DFT results

formula  symmetry  case  theory  remark  result
Al2InPAs2  I-4m2  at 1 GPa  GLLB-SC  doubtful  CBM effective mass 0.17 m_0
GaCuBTe4  I-4  -  AM05  -  calculated band gap 0.0 eV
SnGeS4  -  sheet  HSEsol  -  calculated smallest direct gap 1.900 eV
Sn2Au3Pd3  P-6m2  -  MACE-MPA-0 (machine-learned potential)  without LO-TO splitting  highest Γ-point phonon frequency 143 1/cm